## Cd<sub>4</sub>Sn<sub>4</sub>Se<sub>7</sub>Te [Pmm2], in the Cd<sub>4</sub>Zn<sub>4</sub>Se<sub>7</sub>Te lattice
LDA results
DOS near E<sub>F</sub> (about ±0.4 eV): 0.298 states/eV per atom